DFT results

## BeNi2Co3Ge3 [P63/mmc]
DFT (r2SCAN) results
shear modulus: 64 GPa
Young's modulus: 171 GPa

## AlCo4Si3 [R3]
DFT (r2SCAN) results
shear modulus: 130 GPa
Young's modulus: 325 GPa

## Nb5TiSc6O24 [P-1]
DFT (r2SCAN) results
shear modulus: 67 GPa
Young's modulus: 179 GPa

## MgBiLa3O4 [I4mm]
DFT (r2SCAN) results
shear modulus: 47 GPa
Young's modulus: 120 GPa

## Pt2Ta [Cmcm]
DFT (r2SCAN) results
shear modulus: 85 GPa
Young's modulus: 231 GPa

## Co4Si3B [R3]
DFT (r2SCAN) results
shear modulus: 121 GPa
Young's modulus: 311 GPa

## Sr3AlN3 [P21/c]
r2SCAN+rVV10 results
shear modulus: 42 GPa
Young's modulus: 108 GPa

## SiHSeF [Pm]
r2SCAN+rVV10 results
shear modulus: 10 GPa
Young's modulus: 25 GPa